Relaxed structures from a DFT study of these cases:
- N on Si's site with added H near the interface of HfO2 on Si(001)
- N on Si's site near the interface of HfO2 on Si(001)

They can include metastable forms and reference structures, such as a clean host or a free molecule. Learned potentials proposed many of the starting structures, and made any amorphous part.

A periodic cell (H4Hf39NO90Si103, charge -1), relaxed in r2SCAN:
237
Lattice="10.8885 0 0 0 10.8885 0 -0.3885 -0.5417 31.6355" pbc="T T T"
O 1.257 9.309 0.163
O 1.126 4.111 0.295
Si 7.59 8.377 0.415
Si 0.121 10.479 0.383
Si 5.31 10.7 0.423
Si 2.371 3.073 0.553
Si 10.827 5.185 0.649
Si 5.78 4.978 0.728
Si 2.332 8.204 0.714
Si 7.379 3.171 0.763
Si 1.18 1.31 1.682
Si 9.271 9.493 1.7
Si 6.454 1.334 1.862
Si 9.237 4.041 1.929
Si 3.914 4.123 1.946
Si 6.624 6.798 1.921
Si 3.857 9.51 1.889
Si 1.071 6.739 1.997
Si 7.935 -0.023 3.127
Si 10.651 2.601 3.147
Si 2.468 0.013 3.197
Si 5.198 8.125 3.247
Si 10.548 8.152 3.219
Si 5.133 2.659 3.308
Si 2.511 5.437 3.304
Si 7.97 5.467 3.319
Si 1.066 9.523 4.549
Si 9.267 1.313 4.556
Si 1.099 4.012 4.551
Si 6.538 4.067 4.605
Si 6.574 9.521 4.55
Si 3.773 1.323 4.657
Si 3.822 6.813 4.654
Si 9.287 6.812 4.681
Si 5.182 -0.046 5.946
Si 7.907 2.686 5.936
Si 10.594 -0.034 5.951
Si 2.415 2.699 5.994
Si 5.169 5.42 5.991
Si 10.657 5.394 5.951
Si 2.418 8.166 5.957
Si 7.879 8.17 5.979
Si 1.046 1.332 7.332
Si 6.513 1.341 7.312
Si 9.262 4.054 7.301
Si 1.09 6.77 7.338
Si 6.518 6.808 7.339
Si 3.802 9.497 7.319
Si 9.229 9.519 7.35
Si 3.78 4.073 7.358
Si 7.898 5.429 8.648
Si 2.438 -0.023 8.66
Si 7.832 -0.022 8.708
Si 5.146 2.693 8.695
Si 10.583 2.697 8.698
Si 5.123 8.127 8.718
Si 10.587 8.128 8.681
Si 2.432 5.435 8.751
Si 9.179 1.364 10.047
Si 6.513 4.107 10.006
Si 1.087 9.491 10.007
Si 3.764 1.323 10.061
Si 1.059 4.037 10.088
Si 9.228 6.768 10.055
Si 6.445 9.512 10.09
Si 3.79 6.787 10.15
Si 10.575 -0.04 11.302
Si 7.827 2.773 11.394
Si 10.595 5.42 11.435
Si 7.79 8.085 11.393
Si 5.071 -0.014 11.489
Si 2.413 2.655 11.457
Si 5.166 5.366 11.473
Si 2.417 8.209 11.475
Si 9.217 9.471 12.606
Si 0.955 1.296 12.74
Si 6.407 1.473 12.742
Si 9.165 4.122 12.798
Si 1.116 6.754 12.787
Si 3.832 3.95 12.854
Si 6.44 6.785 12.869
Si 3.674 9.597 12.961
Si 7.878 0.064 13.799
Si 10.501 8.082 13.992
Si 10.584 2.762 14.068
Si 2.574 5.409 14.145
Si 7.827 5.431 14.247
Si 5.039 8.134 14.247
Si 2.172 0.07 14.334
Si 5.161 2.679 14.428
Si 6.47 9.753 15.156
Si 9.16 1.34 15.275
Si 1.324 3.862 15.383
Si 0.933 9.314 15.444
Si 9.302 6.747 15.499
N 4.418 1.701 15.736
Si 6.528 4.1 15.715
Si 3.863 6.654 15.786
Si 2.674 1.827 16.016
Si 7.913 8.461 16.433
Si 10.216 10.589 16.522
Si 5.346 0.44 16.565
Si 0.312 5.693 16.645
Si 1.868 7.532 16.671
Si 7.689 2.37 16.799
O 9.014 9.555 17.185
O 6.586 1.235 17.326
O 6.689 7.958 17.339
Si 5.145 5.141 17.388
O 2.217 1.628 17.578
O 4.457 10.483 17.622
O 10.541 0.372 17.987
H 8.442 2.863 17.979
O 4.194 4.05 18.122
H 1.923 7.918 18.104
O 0.016 5.312 18.18
O 6.013 5.82 18.639
Hf 6.095 7.928 19.235
Hf 1.098 1.349 19.25
Hf 9.296 10.184 19.308
O 7.905 8.809 19.449
O 4.003 7.942 19.515
Hf 3.768 10.093 19.509
O 1.737 10.266 19.464
O -0.228 2.784 19.67
O 8.164 0.857 19.861
O 8.713 6.12 19.882
O 4.396 1.157 19.962
Hf 4.097 3.304 20.046
Hf 10.231 4.794 19.95
O 6.144 3.034 20.093
O 10.287 8.712 20.254
O 5.643 9.791 20.345
O 2.615 4.668 20.475
Hf 6.996 4.955 20.513
O 10.611 0.357 20.719
Hf 6.324 0.985 20.716
O 8.643 3.738 20.676
O 2.193 2.107 20.819
O 6.691 7.121 20.954
O 4.955 5.104 21.06
Hf 3.412 6.643 21.1
Hf 8.61 7.826 21.225
Hf 9.349 1.962 21.34
Hf 0.977 9.573 21.407
O 0.462 5.242 21.526
O 3.019 10.142 21.519
O 1.624 7.631 21.568
O 7.768 9.797 21.872
O 7.45 1.908 22.181
O 4.128 2.909 22.225
Hf 1.819 3.784 22.206
O 4.492 7.762 22.263
O -0.081 2.784 22.495
O 9.25 6.252 22.454
O 5.39 0.418 22.566
Hf 3.378 0.877 22.616
O 7.018 4.854 22.553
Hf 5.872 9.063 22.732
O 10.233 8.648 22.774
O 3.153 5.476 22.916
Hf 0.278 6.715 22.99
Hf 5.097 4.499 23.198
O 1.103 -0.354 23.273
O 7.569 7.938 23.35
O 9.346 0.751 23.382
O 2.149 2.183 23.57
Hf 8.751 9.735 23.716
Hf 0.335 1.45 24.043
Hf 7.94 5.968 24.038
Hf 6.915 1.478 24.083
O 0.985 5.011 24.056
O 1.732 7.7 24.33
O 3.428 -0.282 24.392
O 6.039 3.207 24.432
O 6.8 10.353 24.391
O 5.817 5.969 24.511
O 5.124 8.561 24.71
O 10.054 6.627 24.85
Hf 2.726 5.981 24.936
O 3.738 4.209 25.052
O 8.659 4.379 25.23
Hf 1.76 9.574 25.193
O 0.368 2.836 25.506
O 5.241 1.285 25.576
O 8.944 9.574 25.707
O 0.865 0.399 25.774
O 8.102 1.489 25.765
Hf -0.25 4.778 25.759
Hf 4.875 10.238 25.839
O 7.765 6.963 25.9
Hf 5.792 7.227 26.088
Hf 4.504 2.971 26.339
O 3.771 6.829 26.476
O 1.53 5.64 26.551
Hf 9.529 7.738 26.569
O 0.445 8.717 26.698
O 3.151 9.49 26.733
Hf 7.914 3.255 26.861
O 6.039 4.138 26.914
O 6.316 9.164 27.038
Hf 8.108 -0.181 27.312
Hf 0.595 1.805 27.328
O 2.641 2.659 27.319
O 9.897 3.358 27.351
O 10.024 5.966 27.523
O 9.926 0.473 27.829
O 4.604 0.29 27.92
O 7.202 1.654 28.026
Hf 2.462 6.652 28.116
O 6.208 6.689 28.116
O 9.011 8.874 28.213
O 1.531 0.206 28.543
O 3.795 5.25 28.639
O 7.928 4.282 28.747
Hf 0.021 9.704 28.68
O 4.838 2.911 28.829
Hf 3.206 9.92 28.76
Hf 5.958 4.846 28.897
Hf 10.23 4.601 29.017
O 1.719 8.447 28.981
O 0.658 2.952 29.069
Hf 2.635 3.586 29.139
O 1.334 5.342 29.198
O 4.411 8.373 29.196
Hf 6.393 8.437 29.166
O 7.02 10.385 29.201
Hf 5.732 1.12 29.271
O 7.471 7.345 30.532
O 10.239 10.261 30.489
O 4.434 -0.071 30.608
O 2.795 2.449 30.783
O 5.383 4.871 30.805
H 7.213 2.282 30.92
O 9.806 5.129 30.886
H 2.61 6.97 31.212
O 6.041 9.004 31.61

A periodic cell (H4Hf39NO90Si103, charge -2, net moment 1 μB), relaxed in r2SCAN:
237
Lattice="10.8885 0 0 0 10.8885 0 -0.3885 -0.5417 31.6355" pbc="T T T"
O 1.291 9.333 0.141
O 1.158 4.139 0.265
Si 7.615 8.38 0.387
Si 0.134 10.479 0.382
Si 5.335 10.705 0.413
Si 2.38 3.075 0.541
Si 10.842 5.19 0.639
Si 7.405 3.177 0.733
Si 5.799 4.978 0.714
Si 2.358 8.213 0.684
Si 1.201 1.313 1.667
Si 9.294 9.487 1.687
Si 6.492 1.336 1.837
Si 9.267 4.032 1.911
Si 3.938 4.12 1.923
Si 6.657 6.798 1.894
Si 3.891 9.504 1.866
Si 1.1 6.748 1.967
Si 7.971 -0.017 3.108
Si 10.685 2.604 3.135
Si 2.509 0.014 3.168
Si 5.239 8.128 3.226
Si 10.585 8.155 3.199
Si 5.171 2.663 3.278
Si 2.544 5.447 3.273
Si 8.008 5.47 3.292
Si 9.307 1.312 4.539
Si 1.143 4.02 4.525
Si 1.109 9.528 4.521
Si 6.616 9.523 4.529
Si 3.822 1.321 4.623
Si 6.578 4.068 4.573
Si 3.863 6.814 4.626
Si 9.332 6.81 4.653
Si 5.237 -0.03 5.923
Si 10.646 -0.031 5.927
Si 7.95 2.693 5.908
Si 10.706 5.402 5.926
Si 2.467 8.177 5.926
Si 7.932 8.172 5.948
Si 2.467 2.695 5.952
Si 5.215 5.419 5.957
Si 1.092 1.349 7.299
Si 6.586 1.339 7.3
Si 3.846 4.048 7.314
Si 9.306 4.063 7.268
Si 1.148 6.776 7.308
Si 6.567 6.809 7.298
Si 3.845 9.523 7.281
Si 9.29 9.513 7.321
Si 2.485 0.006 8.629
Si 7.949 5.438 8.618
Si 7.928 -0.02 8.693
Si 5.219 2.692 8.678
Si 10.616 2.703 8.664
Si 2.495 5.408 8.684
Si 10.652 8.135 8.66
Si 5.188 8.158 8.652
Si 3.833 1.327 10.037
Si 1.099 4.042 10.03
Si 6.616 4.088 9.994
Si 3.866 6.779 10.023
Si 9.281 6.774 10.027
Si 1.135 9.525 9.981
Si 6.52 9.52 10.046
Si 9.266 1.363 10.062
Si 2.499 8.174 11.327
Si 5.155 -0.027 11.446
Si 10.693 0.008 11.365
Si 2.457 2.682 11.395
Si 7.871 2.714 11.427
Si 5.272 5.441 11.366
Si 10.632 5.408 11.398
Si 7.876 8.119 11.372
Si 3.82 4.146 12.648
Si 9.221 9.562 12.623
Si 1.096 6.87 12.661
Si 1.218 1.237 12.823
Si 6.304 1.547 12.792
Si 9.303 4.037 12.8
Si 6.573 6.765 12.838
Si 3.771 9.466 12.809
Si 7.83 0.147 13.827
Si 2.571 5.592 13.96
Si 10.565 8.189 13.961
Si -0.102 2.71 14.115
Si 7.919 5.355 14.205
Si 5.155 8.112 14.196
Si 2.691 0.044 14.298
Si 4.621 2.832 14.395
Si 6.47 9.783 15.224
Si 9.24 1.341 15.276
Si 1.587 3.969 15.285
Si 1.131 9.425 15.326
Si 9.414 6.742 15.409
Si 6.451 3.975 15.521
N 3.099 3.034 15.588
Si 3.887 6.657 15.685
Si 8.022 8.431 16.384
Si 10.35 10.589 16.485
Si 0.44 5.725 16.61
Si 1.937 7.607 16.605
Si 7.682 2.356 16.721
Si 5.345 0.343 16.866
Si 3.703 2.337 17.025
Si 5.208 5.069 17.203
O 9.156 9.517 17.168
O 6.94 7.729 17.347
O 6.704 1.175 17.385
H 8.367 3.027 17.866
O 4.393 3.693 17.887
O 10.658 0.393 17.974
H 2.059 8.022 18.029
O 4.932 10.089 18.015
O 0.07 5.312 18.143
O 2.582 2.009 18.196
O 5.835 5.736 18.585
Hf 6.029 7.977 19.086
Hf 9.297 10.213 19.245
Hf 1.089 1.348 19.372
O 7.778 8.973 19.448
O 3.954 7.874 19.57
O 1.726 10.249 19.552
O -0.204 2.805 19.747
Hf 3.726 9.981 19.705
O 8.7 6.148 19.846
O 8.176 0.876 19.872
Hf 10.223 4.823 19.895
O 4.403 1.043 20.109
O 6.089 2.974 20.129
Hf 4.059 3.153 20.148
O 10.195 8.729 20.244
O 2.573 4.533 20.447
Hf 6.923 4.933 20.441
O 8.61 3.76 20.616
O 5.534 9.67 20.64
O 10.569 0.356 20.752
Hf 6.36 0.845 20.806
O 6.622 7.09 20.765
O 2.145 1.959 21.026
O 4.895 5.046 21.049
Hf 3.387 6.58 21.112
Hf 8.504 7.821 21.144
Hf 9.309 1.996 21.337
O 0.427 5.24 21.506
Hf 0.904 9.56 21.46
O 1.572 7.618 21.565
O 2.979 10.059 21.664
O 7.634 9.944 21.919
O 7.425 1.924 22.188
Hf 1.749 3.76 22.238
O 4.083 2.898 22.251
O 4.483 7.629 22.308
O 9.199 6.294 22.419
O -0.142 2.791 22.546
O 6.973 4.914 22.495
O 5.341 0.47 22.678
Hf 3.31 0.887 22.672
Hf 5.755 9.076 22.748
O 10.174 8.672 22.765
O 3.085 5.416 22.916
Hf 0.22 6.719 22.97
Hf 5.081 4.508 23.2
O 7.477 7.95 23.233
O 1.045 -0.35 23.313
O 9.29 0.745 23.413
O 2.103 2.198 23.654
Hf 8.674 9.739 23.7
O 0.916 5.013 24.048
Hf 7.892 5.997 24.004
Hf 0.273 1.443 24.079
Hf 6.86 1.473 24.079
O 1.683 7.702 24.329
O 6.071 3.234 24.386
O 3.359 -0.262 24.454
O 5.778 5.978 24.507
O 6.733 10.342 24.477
O 5.017 8.57 24.738
O 9.993 6.64 24.828
Hf 2.667 5.968 24.927
O 3.716 4.213 25.08
O 8.596 4.41 25.213
Hf 1.714 9.571 25.222
O 0.299 2.841 25.528
O 5.177 1.337 25.584
O 8.929 9.601 25.693
O 0.81 0.396 25.81
O 8.057 1.5 25.77
Hf 10.569 4.785 25.752
O 7.703 7.037 25.836
Hf 4.837 10.271 25.859
Hf 5.724 7.241 26.085
Hf 4.417 2.974 26.407
O 1.462 5.638 26.536
O 3.707 6.817 26.471
Hf 9.472 7.758 26.553
O 0.405 8.697 26.715
Hf 7.839 3.273 26.832
O 3.111 9.48 26.763
O 5.974 4.164 26.896
O 6.27 9.18 27.046
Hf 8.052 -0.157 27.288
Hf 0.521 1.813 27.35
O 2.55 2.68 27.345
O 9.817 3.367 27.348
O 9.946 5.978 27.501
O 9.863 0.479 27.848
O 4.544 0.319 27.92
O 7.14 1.682 28.012
Hf 2.382 6.661 28.099
O 6.159 6.712 28.103
O 8.949 8.881 28.2
O 1.476 0.211 28.556
O 7.867 4.31 28.733
O 3.717 5.274 28.657
Hf -0.029 9.708 28.682
O 4.773 2.935 28.784
Hf 3.164 9.924 28.774
Hf 5.898 4.872 28.879
Hf 10.134 4.616 29.008
O 1.68 8.452 28.987
O 0.57 2.969 29.085
O 6.977 -0.466 29.184
Hf 2.543 3.615 29.155
O 1.247 5.362 29.176
O 4.401 8.415 29.22
Hf 6.382 8.464 29.165
Hf 5.682 1.147 29.27
O 7.484 7.351 30.498
O 10.21 10.245 30.493
O 4.431 -0.047 30.616
O 2.777 2.439 30.753
O 5.368 4.871 30.789
H 7.221 2.296 30.883
O 9.778 5.127 30.89
H 2.625 6.984 31.171
O 6.067 9.014 31.573

A periodic cell (H4Hf39NO90Si103, charge -2, net moment 1 μB), relaxed in r2SCAN:
237
Lattice="10.8885 0 0 0 10.8885 0 -0.3885 -0.5417 31.6355" pbc="T T T"
O 1.331 9.281 0.151
O 1.197 4.086 0.272
Si 7.645 8.345 0.364
Si 0.181 10.431 0.388
Si 5.38 10.692 0.426
Si 2.428 3.026 0.517
Si -0.003 5.138 0.65
Si 7.463 3.129 0.733
Si 5.846 4.928 0.714
Si 2.409 8.167 0.681
Si 1.261 1.257 1.668
Si 9.343 9.422 1.681
Si 6.562 1.288 1.853
Si 3.995 4.046 1.916
Si 9.321 3.971 1.924
Si 6.714 6.746 1.888
Si 3.948 9.453 1.867
Si 1.165 6.687 1.97
Si 10.743 2.537 3.142
Si 8.031 10.802 3.114
Si 2.563 -0.048 3.175
Si 5.292 8.063 3.225
Si 10.641 8.088 3.196
Si 5.232 2.6 3.284
Si 2.605 5.371 3.273
Si 8.062 5.412 3.295
Si 9.376 1.228 4.547
Si 1.212 3.94 4.535
Si 6.681 9.445 4.533
Si 1.171 9.451 4.524
Si 3.891 1.248 4.627
Si 6.643 3.997 4.582
Si 3.93 6.73 4.628
Si 9.4 6.736 4.657
Si 8.018 2.609 5.913
Si 10.775 5.322 5.93
Si 2.528 8.086 5.927
Si 5.299 10.773 5.922
Si 10.71 10.769 5.939
Si 2.539 2.611 5.966
Si 5.28 5.336 5.97
Si 7.997 8.089 5.956
Si 1.184 1.236 7.306
Si 6.646 1.25 7.299
Si 3.909 3.97 7.337
Si 9.395 3.962 7.27
Si 1.213 6.688 7.323
Si 6.65 6.709 7.309
Si 3.921 9.42 7.277
Si 9.363 9.414 7.338
Si 2.546 -0.146 8.646
Si 8.043 5.332 8.621
Si 7.99 -0.112 8.686
Si 5.277 2.59 8.686
Si 10.74 2.615 8.659
Si 2.558 5.33 8.715
Si 10.715 8.026 8.693
Si 5.256 8.051 8.651
Si 3.874 1.206 10.026
Si 9.382 1.259 10.008
Si 6.684 3.996 9.981
Si 1.225 9.363 10.043
Si 6.607 9.392 10.035
Si 1.186 3.952 10.081
Si 9.381 6.628 10.067
Si 3.922 6.714 10.055
Si -0.138 -0.113 11.345
Si 8.057 2.661 11.346
Si 5.336 5.353 11.345
Si 5.201 -0.169 11.397
Si 2.55 2.566 11.427
Si 7.954 7.977 11.368
Si -0.141 5.303 11.498
Si 2.513 7.97 11.473
Si 6.638 1.28 12.561
Si 4.061 3.914 12.643
Si 9.391 9.336 12.598
Si 1.149 1.223 12.816
Si 6.618 6.654 12.834
Si 3.847 9.358 12.836
Si 9.362 3.949 12.87
Si 1.331 6.481 12.939
Si 7.94 -0.159 13.753
Si 5.423 2.623 14.019
Si -0.156 7.996 13.972
Si 2.534 -0.088 14.204
Si 7.97 5.292 14.24
Si 5.16 7.931 14.203
Si 10.708 2.569 14.267
Si 2.892 4.775 14.433
Si 9.138 1.14 15.231
Si 6.533 9.573 15.151
Si 3.763 1.651 15.337
N 2.797 3.207 15.395
Si 9.456 6.67 15.436
Si 1.121 9.317 15.451
Si 6.545 3.975 15.656
Si 3.933 6.487 15.743
Si 1.222 3.373 16.106
Si 8.048 8.317 16.398
Si 10.271 10.493 16.519
Si 1.967 7.444 16.618
Si 5.353 0.158 16.67
Si 7.665 2.222 16.719
Si 0.388 5.635 16.677
O 9.122 9.408 17.194
O 6.549 1.124 17.31
O 6.898 7.711 17.331
Si 5.117 5.095 17.357
O 1.273 2.465 17.477
H 8.443 2.718 17.884
O 4.85 10.015 17.871
O 10.468 0.361 17.977
O 4.149 4.025 18.114
H 2.092 7.815 18.052
O -0.023 5.432 18.241
O 5.89 5.836 18.64
Hf 5.969 8.039 19.059
Hf 0.897 1.538 19.207
Hf 9.163 10.288 19.281
O 7.693 9.01 19.413
O 1.689 10.464 19.421
O 3.905 7.998 19.569
Hf 3.676 10.146 19.611
O 4.304 1.224 19.825
O 10.457 2.899 19.751
O 8.034 0.968 19.877
O 8.576 6.254 19.861
Hf 3.968 3.388 20.039
Hf 10.089 4.936 19.964
O 6.014 3.12 20.132
O 10.123 8.828 20.256
O 2.508 4.789 20.463
Hf 6.844 5.071 20.485
O 5.476 9.876 20.586
O 10.484 0.47 20.701
Hf 6.2 1.086 20.732
O 2.083 2.252 20.741
O 8.489 3.875 20.694
O 6.517 7.262 20.845
O 4.831 5.189 21.078
Hf 3.307 6.735 21.105
Hf 8.424 7.935 21.186
Hf 9.209 2.085 21.339
Hf 0.836 9.704 21.395
O 0.349 5.35 21.529
O 1.501 7.758 21.554
O 2.889 10.24 21.558
O 7.676 9.909 21.869
O 7.323 2.018 22.194
O 3.99 2.987 22.227
Hf 1.701 3.883 22.18
O 4.369 7.815 22.328
O 9.136 6.39 22.426
O -0.211 2.885 22.508
O 6.89 4.987 22.546
O 5.256 0.575 22.616
Hf 3.241 0.959 22.694
Hf 5.735 9.167 22.675
O 10.149 8.78 22.793
O 3.028 5.541 22.922
Hf 0.165 6.838 22.973
Hf 4.979 4.582 23.193
O 1.018 -0.226 23.26
O 7.428 8.023 23.299
O 9.221 0.835 23.394
O 2.012 2.3 23.565
Hf 8.628 9.818 23.709
Hf 0.202 1.548 24.039
Hf 7.826 6.069 24.018
Hf 6.795 1.559 24.081
O 0.864 5.118 24.051
O 1.629 7.798 24.332
O 3.316 -0.168 24.439
O 5.921 3.289 24.429
O 6.676 10.43 24.387
O 5.703 6.047 24.521
O 4.989 8.649 24.738
O 9.94 6.725 24.837
Hf 2.614 6.062 24.925
O 3.631 4.297 25.068
O 8.555 4.468 25.218
Hf 1.661 9.658 25.207
O 0.269 2.923 25.507
O 5.154 1.371 25.609
Hf 10.532 4.867 25.743
O 8.843 9.661 25.707
O 0.744 0.476 25.768
O 8.002 1.568 25.768
O 7.653 7.067 25.876
Hf 4.799 10.317 25.86
Hf 5.674 7.31 26.081
Hf 4.424 3.064 26.349
O 1.42 5.711 26.545
O 3.663 6.89 26.486
Hf 9.414 7.818 26.56
O 0.344 8.793 26.698
O 3.06 9.557 26.743
Hf 7.828 3.333 26.852
O 5.969 4.237 26.897
O 6.239 9.254 27.046
Hf 8.02 -0.091 27.314
Hf 0.506 1.879 27.324
O 2.54 2.734 27.313
O 9.807 3.429 27.348
O 9.917 6.047 27.517
O 4.519 0.353 27.945
O 9.84 0.546 27.85
O 7.123 1.743 28.036
Hf 2.357 6.697 28.111
O 6.114 6.772 28.11
O 8.911 8.946 28.215
O 1.456 0.264 28.533
O 7.853 4.366 28.743
O 3.704 5.319 28.672
Hf -0.051 9.765 28.654
O 4.757 2.985 28.759
Hf 3.135 9.967 28.761
Hf 5.882 4.926 28.88
Hf 10.131 4.663 29.01
O 1.654 8.494 28.964
O 0.567 3.008 29.073
Hf 2.547 3.636 29.134
O 6.954 -0.412 29.198
O 1.234 5.393 29.188
O 4.387 8.48 29.232
Hf 6.371 8.512 29.17
Hf 5.65 1.199 29.28
O 7.484 7.338 30.465
O 10.249 10.226 30.51
O 4.464 -0.013 30.664
O 2.797 2.421 30.714
O 5.378 4.842 30.799
H 7.285 2.246 30.889
O 9.798 5.093 30.92
H 2.669 6.952 31.156
O 6.102 8.996 31.57

A periodic cell (H4Hf39NO90Si103, net moment 1 μB), relaxed in r2SCAN:
237
Lattice="10.8885 0 0 0 10.8885 0 -0.3885 -0.5417 31.6355" pbc="T T T"
O 1.257 9.31 0.167
O 1.125 4.111 0.301
Si 7.593 8.381 0.416
Si 0.121 10.479 0.381
Si 5.313 10.703 0.423
Si 2.372 3.074 0.551
Si 10.826 5.186 0.647
Si 5.782 4.978 0.727
Si 2.334 8.204 0.71
Si 7.382 3.173 0.763
Si 1.181 1.311 1.678
Si 9.273 9.495 1.7
Si 6.456 1.337 1.863
Si 9.237 4.043 1.929
Si 3.915 4.123 1.944
Si 6.625 6.799 1.918
Si 3.858 9.512 1.886
Si 1.072 6.74 1.993
Si 7.936 -0.021 3.125
Si 10.652 2.602 3.143
Si 2.469 0.014 3.193
Si 5.199 8.126 3.243
Si 10.549 8.153 3.216
Si 5.134 2.661 3.306
Si 2.512 5.439 3.3
Si 7.971 5.469 3.317
Si 1.099 4.013 4.545
Si 1.067 9.525 4.543
Si 6.575 9.521 4.545
Si 9.267 1.316 4.55
Si 6.538 4.069 4.601
Si 3.823 6.815 4.647
Si 3.774 1.325 4.651
Si 9.289 6.815 4.676
Si 5.183 -0.046 5.941
Si 10.594 -0.032 5.947
Si 7.907 2.687 5.932
Si 10.658 5.395 5.947
Si 2.416 2.7 5.988
Si 5.169 5.423 5.987
Si 2.418 8.168 5.951
Si 7.879 8.172 5.976
Si 1.046 1.334 7.323
Si 6.514 1.341 7.303
Si 3.78 4.074 7.348
Si 9.261 4.056 7.293
Si 1.09 6.772 7.329
Si 6.518 6.809 7.333
Si 3.802 9.498 7.31
Si 9.229 9.521 7.343
Si 7.897 5.429 8.646
Si 2.437 -0.022 8.656
Si 7.832 -0.019 8.707
Si 5.145 2.694 8.69
Si 10.582 2.699 8.693
Si 2.432 5.436 8.745
Si 5.123 8.13 8.715
Si 10.588 8.128 8.678
Si 3.762 1.327 10.05
Si 9.18 1.367 10.04
Si 6.51 4.105 9.998
Si 9.225 6.771 10.047
Si 1.086 9.493 9.999
Si 1.057 4.04 10.076
Si 3.79 6.788 10.139
Si 6.444 9.516 10.084
Si 10.578 -0.038 11.305
Si 7.825 2.772 11.399
Si 10.591 5.422 11.432
Si 7.791 8.09 11.394
Si 5.066 -0.012 11.49
Si 2.409 2.66 11.452
Si 5.165 5.366 11.471
Si 2.415 8.206 11.473
Si 9.222 9.473 12.604
Si 0.957 1.303 12.734
Si 6.403 1.471 12.738
Si 3.832 3.947 12.842
Si 9.166 4.12 12.791
Si 1.118 6.748 12.777
Si 6.442 6.784 12.861
Si 3.667 9.598 12.953
Si 7.879 0.059 13.813
Si 10.507 8.082 13.997
Si 10.583 2.764 14.077
Si 2.572 5.407 14.149
Si 5.041 8.132 14.246
Si 2.169 0.076 14.337
Si 7.828 5.431 14.251
Si 5.155 2.678 14.427
Si 6.455 9.757 15.156
Si 9.148 1.356 15.278
Si 1.315 3.87 15.387
Si 0.931 9.323 15.447
Si 9.3 6.75 15.499
N 4.402 1.7 15.722
Si 6.517 4.102 15.704
Si 3.857 6.66 15.773
Si 2.662 1.836 16.024
Si 7.903 8.463 16.441
Si 10.203 10.599 16.533
Si 5.328 0.439 16.566
Si 0.306 5.699 16.659
Si 1.863 7.539 16.68
Si 7.672 2.375 16.817
O 9.005 9.558 17.174
O 6.569 1.237 17.32
O 6.678 7.952 17.331
Si 5.137 5.134 17.409
O 2.204 1.629 17.574
O 4.428 10.48 17.6
O 10.532 0.373 17.991
H 8.419 2.87 17.998
O 4.184 4.038 18.113
H 1.943 7.923 18.111
O 0.014 5.309 18.186
O 6.009 5.816 18.636
Hf 6.096 7.934 19.245
Hf 1.095 1.353 19.267
Hf 9.295 10.185 19.323
O 7.914 8.799 19.438
O 4.003 7.94 19.514
Hf 3.764 10.094 19.509
O 1.731 10.265 19.459
O -0.236 2.784 19.663
O 8.161 0.857 19.862
O 4.399 1.157 19.939
O 8.71 6.113 19.879
Hf 10.228 4.791 19.965
O 6.147 3.033 20.087
Hf 4.098 3.298 20.064
O 10.287 8.711 20.261
O 5.653 9.798 20.306
O 2.618 4.667 20.478
Hf 6.998 4.949 20.525
O 10.612 0.358 20.72
Hf 6.318 0.98 20.717
O 8.645 3.735 20.694
O 2.195 2.111 20.816
O 6.69 7.117 20.953
O 4.958 5.099 21.065
Hf 3.415 6.643 21.108
Hf 8.609 7.823 21.23
Hf 9.344 1.956 21.354
Hf 0.982 9.57 21.41
O 0.466 5.244 21.53
O 3.026 10.14 21.509
O 1.629 7.631 21.571
O 7.769 9.79 21.867
O 7.443 1.899 22.186
O 4.138 2.894 22.227
Hf 1.819 3.787 22.214
O 4.494 7.769 22.263
O -0.078 2.784 22.492
O 9.252 6.254 22.452
O 5.384 0.398 22.559
Hf 3.37 0.858 22.64
O 7.02 4.849 22.559
O 10.243 8.655 22.782
Hf 5.874 9.06 22.756
O 3.158 5.474 22.919
Hf 0.281 6.717 22.996
Hf 5.099 4.493 23.206
O 1.129 -0.339 23.261
O 9.356 0.747 23.373
O 7.576 7.937 23.352
O 2.153 2.191 23.574
Hf 8.755 9.735 23.719
Hf 0.34 1.452 24.045
Hf 7.944 5.965 24.042
Hf 6.911 1.477 24.091
O 0.988 5.01 24.056
O 1.734 7.7 24.332
O 3.433 -0.291 24.401
O 6.042 3.208 24.443
O 6.804 10.351 24.394
O 5.82 5.969 24.511
O 5.128 8.558 24.718
O 10.055 6.625 24.85
Hf 2.729 5.98 24.941
O 3.741 4.208 25.054
O 8.662 4.377 25.228
Hf 1.762 9.568 25.204
O 0.373 2.834 25.508
O 5.238 1.281 25.575
O 8.951 9.573 25.707
O 0.862 0.393 25.771
O 8.107 1.489 25.761
Hf -0.248 4.775 25.76
O 7.767 6.96 25.902
Hf 4.878 10.235 25.854
Hf 5.795 7.22 26.094
Hf 4.507 2.97 26.343
O 3.773 6.829 26.479
O 1.531 5.638 26.552
Hf 9.53 7.735 26.572
O 0.45 8.711 26.704
O 3.151 9.486 26.74
Hf 7.915 3.256 26.86
O 6.04 4.142 26.914
O 6.322 9.161 27.04
Hf 8.113 -0.181 27.312
Hf 0.597 1.803 27.331
O 2.642 2.658 27.32
O 9.898 3.355 27.351
O 10.025 5.963 27.523
O 9.928 0.471 27.831
O 4.606 0.286 27.921
O 7.2 1.653 28.018
Hf 2.46 6.649 28.118
O 6.212 6.688 28.12
O 9.012 8.872 28.214
O 1.533 0.204 28.544
O 3.795 5.251 28.642
O 7.929 4.279 28.748
Hf 0.024 9.702 28.681
O 4.839 2.911 28.825
Hf 3.208 9.919 28.768
Hf 5.96 4.846 28.897
Hf 10.228 4.598 29.017
O 1.724 8.446 28.989
O 0.659 2.95 29.07
Hf 2.636 3.586 29.137
O 7.024 -0.501 29.202
O 1.333 5.34 29.2
O 4.422 8.38 29.204
Hf 6.402 8.439 29.165
Hf 5.736 1.12 29.267
O 7.476 7.347 30.536
O 10.237 10.262 30.49
O 4.437 -0.066 30.613
O 2.797 2.45 30.785
O 5.383 4.869 30.806
H 7.223 2.284 30.924
O 9.803 5.128 30.886
H 2.614 6.97 31.21
O 6.047 9.01 31.621
